crystal  symmetry  system  theory  result
NbSnS2  No. 194  manganese replacing tin, on 1 of 8 sublattice sites  r2SCAN meta-GGA  N(E) within ~0.4 eV of EF 0.331 states/eV per atom; spin polarization near EF 4.04 %; net spin magnetisation per cell 4.41 μB; maximum spin magnetic moment on a single atom 4.372 μB
Na4Ta3SbO12  P-1  -  SevenNet-0 (machine-learned potential)  Voigt–Reuss–Hill shear modulus 88.53 GPa; E_VRH 213.2 GPa; maximum phonon frequency at Γ (simulation cell) 904.4 cm⁻¹; mixing enthalpy with respect to Pnma NaTaO3 and Pnma NaSbO3 -9.088 meV per atom; Voigt-Reuss-Hill Poisson ratio ν_VRH 0.204; polycrystalline longitudinal sound velocity 6.033 km s⁻¹